First-principles data

Sc2S3 in R-3 by a fit to the RPA's screening (on r2SCAN's bands) => range-separation parameter 1.29 Å⁻¹
NaCuZrS3 in Cmcm by a fit to the RPA's screening (on r2SCAN's bands) => range-separation parameter 1.26 Å⁻¹
ordered CdTe0.75S0.25 in P3m1 by a fit to the RPA's screening (on r2SCAN's bands) => range-separation parameter 1.15 Å⁻¹
Rb2SiAs2 in Ibam by a fit to the RPA's screening (on r2SCAN's bands) => range-separation parameter 1.11 Å⁻¹
ordered Rb0.5Na0.5TaO3 in P4/mmm by a fit to the RPA's screening (on r2SCAN's bands) => range-separation parameter 1.37 Å⁻¹
Al2TeS2 in I4_1md by a fit to the RPA's screening (on r2SCAN's bands) => range-separation parameter 1.19 Å⁻¹
lanthanum orthoantimonate in P2_1/c by a fit to the RPA's screening (on r2SCAN's bands) => range-separation parameter 1.41 Å⁻¹
ordered Hf0.5Zr0.5O2 in P2_1/c by a fit to the RPA's screening (on r2SCAN's bands) => range-separation parameter 1.42 Å⁻¹
Hf3O3N2 in Cmcm by a fit to the RPA's screening (on r2SCAN's bands) => range-separation parameter 1.39 Å⁻¹
Sb2Te2S in Pnma by a fit to the RPA's screening (on r2SCAN's bands) => range-separation parameter 1.18 Å⁻¹
spinel magnesium indium oxide in Fd-3m by a fit to the RPA's screening (on r2SCAN's bands) => range-separation parameter 1.38 Å⁻¹
Zr3SiO8 in I-42m by a fit to the RPA's screening (on r2SCAN's bands) => range-separation parameter 1.49 Å⁻¹
SnWO4 in P213 by a fit to the RPA's screening (on r2SCAN's bands) => range-separation parameter 1.28 Å⁻¹
Pb2PtO6 in Pnnm by a fit to the RPA's screening (on r2SCAN's bands) => range-separation parameter 1.29 Å⁻¹
Mg2ZnSe2S in Cmc2_1 by a fit to the RPA's screening (on r2SCAN's bands) => range-separation parameter 1.18 Å⁻¹
Sr5Nb4O15 in P-3m1 by a fit to the RPA's screening (on r2SCAN's bands) => range-separation parameter 1.41 Å⁻¹